First-principles data

The reaction Si-H + H2O → Si-OH + H2 of one molecule with one Si-H bond in hydrogenated amorphous silicon-carbon alloy (a-SiC:H) with 42 at.% H (model composition Si₄₀C₄₄H₆₀) (for one representative 1.48 Å bond, attacked Si with Si–H 1.48 Å and Si–C 1.85, 1.87 and 1.89 Å, leaving H bonded to 1 Si) was studied in PBE0-D3(BJ) on r2SCAN+rVV10 geometries (remark: not checked against measurements; the glass is a bond-switching model), where its energy of the molecule beside the bond before it reacts (relative to the free gas and the empty glass) equals -0.31 eV.
Within HSE06-D3(BJ)//r2SCAN+rVV10, the reaction SiHCl3(g) → SiHCl2* + Cl* (dissociative adsorption; the two halves go to the two atoms of one dimer) at whichever two nearby dimer atoms give the lowest path (bare Ge and bare Ge) on clean Ge(001)-2×1 (2.56 nm² cell) (remark: r2SCAN+rVV10 missed its lab check on barriers) is found to have an activation barrier (from the adsorbed state) of 0.42 eV, a transition-state energy (relative to the separated reactants) of -0.17 eV, a reverse barrier of 1.67 eV and an overall barrier (largest rise from any state to a later one) of 0.42 eV.
dissociative electron attachment to gas-phase MoFCl₃ yielding MoFCl₂⁻ + Cl was studied in r2SCAN-D4//ωB97X-D3(BJ) (remark: not checked against measurements), where its thermochemical threshold energy at 0 K equals 1.63 eV.
The jump of one solute In atom into a neighboring Cu vacancy in cubic copper (Fm3̄m, no. 225) (d = 2.53 Å, Δ(x, y, z) = (0, 0.5, 0.5) in fractional coordinates) was studied in LAK + a wind-force scattering model (remark: the same calculation in r2SCAN missed its lab check), where its electron-wind coefficient K, the wind's effective charge times the resistivity (negative if pushed along the electron flow) (current along the jump) equals -121 μΩ cm.
gaseous AlMeBr2 (name: dibromo(methyl)aluminium) was studied in CCSD(T)//ωB97X-D3(BJ) (remark: not checked against measurements), where its adiabatic electron affinity equals 0.99 eV and its anion vertical detachment energy equals 2.08 eV.
Within DFT (r2SCAN), fluorine hopping between interstitial positions in bcc tantalum (path: the lowest for long-range travel) (remark: the same calculation in PBEsol missed its lab check) is found to have a migration volume (positive if pressure raises the barrier) of 1.9 Å³, a slope of the migration barrier with tensile biaxial strain in the (110) plane (minimum over orientations) of -30 meV/%, a slope of the migration barrier with tensile biaxial strain in the (110) plane (maximum over orientations) of -7 meV/%, a slope of the migration barrier with tensile strain under uniaxial stress along [100] (minimum over orientations) of -16 meV/% and a slope of the migration barrier with tensile strain under uniaxial stress along [100] (maximum over orientations) of 15 meV/%.
the reaction H2* + F* → HF* + H* on Ru/Si-terminated CsCl-type RuSi(110) was studied in rev-vdW-DF2 (remark: not checked against measurements), where its reaction energy (each species adsorbed separately) equals 0.75 eV.
Within binary-encounter-Bethe (BEB) theory on Hartree-Fock orbitals with an ωB97M-V threshold, gaseous Ru(CO)4(NCMe) (name: (acetonitrile)tetracarbonylruthenium) (remark: not checked against measurements; Hartree-Fock's electronic state may differ from DFT's) is found to have a total electron-impact ionization cross section at 50 eV of 19.3 Å², a total electron-impact ionization cross section at 70 eV of 21.3 Å², a total electron-impact ionization cross section at 100 eV of 21.6 Å², a total electron-impact ionization cross section at 200 eV of 18.2 Å², a total electron-impact ionization cross section at 500 eV of 11.2 Å² and a total electron-impact ionization cross section at 1000 eV of 6.95 Å².
The reaction [C2H3O2]* + MoCl5 → Cl* + [C2H3O2]MoCl4* at a full inhibitor layer of acetic acid (bound by AcOH + OH* → C2H3O2* + H2O; 5.6 per nm²) on Cu₂O(100) with a bridging OH density of 5.6 nm⁻², as a model of the native oxide on Cu (at a gas pressure of 10 Pa, in a 1.43 nm² simulation cell) was studied in transition-state theory on r2SCAN+rVV10 (remark: not checked against measurements; from a constrained structure, not a true saddle; its electronic state is in doubt; the top may be a constrained point on the way into the layer; with estimated vibrations), where its Arrhenius activation energy of the reaction from the adsorbed state (400 °C) equals 0.50 eV, its log10 of the prefactor of the reaction from the adsorbed state in s⁻¹ (400 °C) equals 12.5, its log10 of the rate constant of the reaction from the adsorbed state in s⁻¹ (400 °C) equals 8.8, its log10 of the reverse rate constant in s⁻¹ (400 °C) equals 6.0 and its log10 of the forward rate per site in s⁻¹, ignoring the reverse reaction (400 °C) equals 3.1.
one Cr atom on free-standing monolayer 1H-TaS2 with two S vacancies, one in each face and as close as they can be (where it lands) was studied in rev-vdW-DF2, where its Bader charge of Cr equals 0.60 e, its Hirshfeld moment of Cr equals 3.35 μB, its net spin moment equals 2.12 μB, its shortest Cr-S distance equals 2.32 Å and its shortest Cr-Ta distance equals 2.69 Å.
Within r2SCAN+rVV10, monoclinic (P21/c) ZrO2 with La on 6.25% of the cation sites and V on 6.25% of the cation sites (stress-free, one quasi-random Zr28La2V2O64 cell) is found to have a monoclinic angle of 98.1 degrees and a volume per cation site of 35.81 Å³.
Within B2GP-PLYP-D3(BJ)//ωB97X-D3(BJ), the gas-phase DI channel e⁻ + MnBr(CO)₂ → 2e⁻ + Mn(CO)₂⁺ + Br (remark: not checked against measurements; spin-contaminated) is found to have a thermochemical threshold energy at 0 K of 9.83 eV.
Within ωB97M-V/SMD//B3LYP-D4, the aqueous cleavage of the Ge-Si bond of GeH(GeH3)2-SiH3 (a cluster model of SiGe) by HF (3 further explicit waters, etchant at 1 mol/L, direct path with no adduct) (remark: this method missed its lab check; the change with temperature is unreliable; ωB97M-V's barriers for Ge and SiGe are far above those from measured etch rates) is found to have a Gibbs energy barrier at 80 °C (largest rise from the reactants or any minimum reached first) of 207.4 kJ/mol and a log10 of the Eyring rate per bond in s⁻¹ (80 °C, 1 mol/L of etchant) of -17.8.
Within RPBE//rev-vdW-DF2, BHBr adsorbed on Mo(110) (remark: the same calculation in rev-vdW-DF2 missed its lab check) is found to have a formation energy (against BH3(g), HBr(g) and H2(g)) of -2.42 eV.
Within LAK on r2SCAN geometries, an In atom (bonded to 5 O; 3.73 Å from the defect) at interstitial H (charge -1; as H on metal; nearest metals Zn at 1.8 Å, In at 1.9 Å, Zn at 2.4 Å, In at 3.3 Å and Zn at 3.4 Å) in amorphous InGaZnO_x (In/Ga/Zn molar ratio 2/1/2) (remark: such values missed their lab check, which had only other elements; a learned potential made the glass; usually not the lowest form at this charge) is found to have a quadrupole coupling C_Q of ¹¹⁵In of 161 MHz.
Within DFT (r2SCAN), a Zn atom (bonded to 5 O at 1.95 to 2.31 Å) in underdense amorphous InGaZnO₄ of density 5.53 g/cm³ (undefected host, quenched structure no. 2) (remark: such values missed their lab check; a learned potential made the glass) is found to have a quadrupole coupling C_Q of ⁶⁷Zn of -22.7 MHz and a field-gradient asymmetry η of 0.62.
Within ωB97X-D3(BJ), the gas-phase abstraction IrH(CO)4 + OH → Ir(CO)4 + H2O is found to have a reaction entropy at 298 K and 1 bar of 4.5 J/(mol K) and a zero-point contribution to the reaction enthalpy of 10.8 kJ/mol.
A nitrogen-on-gallium antisite (N_Ga) in gallium nitride (charge +1, C3v symmetry, local vibrational mode: the highest of 5, 2-fold degenerate) was studied in PBEsol at r2SCAN's lattice (remark: may lie within the host's longitudinal optical band), where its harmonic wavenumber equals 790 cm-1.
Within ωB97M-V/SMD//B3LYP-D4, the aqueous cleavage of the Si-O bond of Si(CH3)-O at a corner of the cage Si4O6, whose other corners bear H (a cluster model of a low-k organosilicate) by acid hydrolysis with H3O⁺ (extra explicit H2O: 3, etchant: 1 mol/L, pathway: direct, no adduct) (remark: this method missed its lab check; probably too high, as the hydronium must stay beside the bond) is found to have a Gibbs energy of the reactant complex relative to the separated reactants (25 °C) of 36.7 kJ/mol, a Gibbs energy of the transition state relative to the separated reactants (Si-O forms, Si-O breaks and 2 H transfers, 25 °C) of 78.9 kJ/mol and a Gibbs energy of the product complex relative to the separated reactants (25 °C) of -14.0 kJ/mol.
the Al-rich antiphase boundary on (1 0 0) with displacement vector 1/2[1 -1 1] in CsCl-type NiAl was studied in DFT-PBEsol (remark: not checked against measurements), where its antiphase boundary energy (at the chemical potential of elemental Al) equals 0.253 J/m².
Within PBE0-D3(BJ)//ωB97X-D3(BJ), gaseous SiH(NH2) (name: amidohydridosilicon) (remark: not checked against measurements) is found to have a vertical ionization energy of 8.71 eV and an adiabatic ionization energy of 8.33 eV.
molybdenum cluster (n = 3) on a monolayer MoSe₂ support (unreacted with the surface) was studied in DFT-PBEsol (remark: the same calculation in r2SCAN+rVV10 missed its lab check; rests on an intact structure that is metastable against reacting with the surface; the flat form isn't level), where its energy of the heaped or upright form less the flat-lying form equals 0.14 eV.
Within DFT (LDA), Hf₀.₅Zr₀.₅O₂ with the monoclinic P21/c structure and 9.38% cationic substitution by Ti (stress-free, Zr₁₅Hf₁₄Ti₃O₆₄ SQS supercell, one configuration) is found to have a mean static permittivity (at fixed strain) of 20.0, a lowest principal static permittivity (at fixed strain) of 15.9, a middle principal static permittivity (at fixed strain) of 20.9 and a highest principal static permittivity (at fixed strain) of 23.1.
cubic gallium arsenide (F4̄3m, no. 216) ([211] tensile deformation with full transverse and shear relaxation) was studied in DFT (r2SCAN), where its transverse strain (perpendicular to the load and to [01-1], at 15% tensile strain) equals -2.5 %, its transverse strain (perpendicular to the load and to [01-1], at 17.5% tensile strain) equals -2.8 %, its transverse strain (perpendicular to the load and to [01-1], at 20% tensile strain) equals -3.3 % and its transverse strain (perpendicular to the load and to [01-1], at 22.5% tensile strain) equals -3.2 %.
Within HSE06 (partly with r2SCAN force constants) + T-matrix, a platinum interstitial (Ptᵢ) in silicon (uncharged) (remark: not checked against measurements; from a small supercell, whose images affect the defect strongly; rough, as an atom is too loosely held to be harmonic) is found to have a resonant phonon-scattering frequency of 0.33 THz.
SiF₃–CH₃ + HF₂⁻(aq) (Si–C cleavage, low-k SiCOH cluster model) (4 added explicit waters, c(etchant) = 1 mol/L, along the associative path) was studied in DLPNO-CCSD(T)/CBS//B3LYP-D4 plus ωB97M-V/SMD solvation (remark: this method missed its lab check), where its Gibbs energy of the product complex relative to the separated reactants (25 °C) equals -130.1 kJ/mol.
Within r2SCAN+rVV10, a freestanding ZrO₂ membrane with (010) faces and 6 cation layers, derived from the polar oIII polymorph (Pca2_1) (in-plane variable-cell relaxation, area A taken as cut, bare surfaces, polar axis ∥ [001]) (remark: the same calculation in HSE06 missed its lab check; the k-mesh can miss a band edge) is found to have an ionisation energy (from the bulk band edge, mean of both faces) of 7.76 eV.
Within DFT (r2SCAN), interstitial Ir in alpha-Al2O3 (R-3c) (net spin 0 μB at charge +3 and 1 μB at charge +2, in a metastable form at charge +2) (remark: the same atoms are lower as another defect; the carrier changes its orbital on the way; from an extrapolated curve; such barriers missed their lab check, and real ones can be far lower) is found to have a classical capture barrier from the configuration-coordinate curves (electron capture at charge +3) of 0.38 eV.
Within r2SCAN molecular dynamics, the recoil ejection of Cl from the surface of chlorinated monoclinic HfO2(-111), with 2.3 terminal Cl and 6.9 bridging Cl per nm² (kick 25° from the outward normal at a random open azimuth to the Cl atom, which has 1 Cl-Hf bond to the surface and is outermost, 1.31 nm² cell at 0 K, one trajectory after a recoil of 6.091 eV) (remark: the fragment may still share charge with the slab where its flight was stopped) is found to have a magnetic moment within the Cl's atomic spheres (at 10.93 fs) of 0.00 μB, a magnetic moment within the Cl's atomic spheres (at 21.52 fs) of 0.00 μB, a magnetic moment within the Cl's atomic spheres (at 35.42 fs) of 0.00 μB, a magnetic moment within the Cl's atomic spheres (at 48.72 fs) of 0.00 μB, a magnetic moment within the Cl's atomic spheres (at 65.76 fs) of 0.00 μB and a magnetic moment within the Cl's atomic spheres (at 83.97 fs) of 0.26 μB.
A Zn atom (bonded to 5 O; to 4 O without the defect; 2.59 Å from the defect) at interstitial H (charge -1; as a hydroxyl; nearest metals Zn at 2.5 Å, In at 2.5 Å, Zn at 2.6 Å, Zn at 2.6 Å and In at 2.7 Å) in amorphous InGaZnO_x (In/Ga/Zn molar ratio 1/1/4) was studied in HSE06 on r2SCAN geometries (remark: such values missed their lab check; a learned potential made the glass; it may ionize in a larger cell; metals trap two of the electrons, and in HSE06 such forms are almost never as stable as charge +1; includes a lasting rearrangement of the glass), where its quadrupole coupling C_Q of ⁶⁷Zn equals 22.4 MHz.
The solute Au on the (111) surface of cubic nickel (Fm3̄m, no. 225) (gold coverage of one atom per 7.3 Å of step, on unreconstructed vicinal (332) with terraces of width 11.3 Å and close-packed B steps exposing triangular microfacets) was studied in RPBE on rescaled PBEsol geometries (remark: not checked against measurements), where its binding energy to the step (from its best terrace site to its best step site, positive if it gathers at steps) equals 0.24 eV, its change in the step energy per length (on moving the Au from the terrace to the step) equals -32 meV/Å, its log10 of the ratio of its best step site's occupancy to its best terrace site's (dilute Boltzmann estimate at 25 °C) equals 4.1, its log10 of the ratio of its best step site's occupancy to its best terrace site's (dilute Boltzmann estimate at 200 °C) equals 2.6 and its log10 of the ratio of its best step site's occupancy to its best terrace site's (dilute Boltzmann estimate at 400 °C) equals 1.8.
Within PBE0-D3(BJ)//ωB97X-D3(BJ), the gas-phase dissociative ionization e⁻ + MoCl4(PMe3) → MoCl3(PMe3)⁺ + Cl + 2 e⁻ (remark: not checked against measurements) is found to have a thermochemical threshold energy at 0 K of 9.87 eV.